DFT results

Calculations on gaseous MoCl4I (name: tetrachloroiodomolybdenum) with ωB97X-D3(BJ) yield a widest Cl–Mo–I angle of 117 deg.